{"formula": "tetragonal Pb2ZnF6", "sg": "I4/mmm", "xc": "DFT-HSE06", "optical absorption threshold at 10 per micron [eV]": 6.417, "spectral reflectance at 589 nm [%]": 6.951, "refractive index n (λ = 589 nm)": 1.716, "k (589 nm)": 0.000, "refractive index n (λ = 193 nm)": 2.496, "k (193 nm)": 0.141}
{"formula": "tetragonal Ta2WFe", "sg": "P4/mmm", "case": "spins alternating (100) planes", "xc": "DFT-r2SCAN", "remark": "doubtful: it includes the strain energy of another functional's geometry", "E − EFM (reference started ferromagnetic) [meV per Fe atom]": 103.7}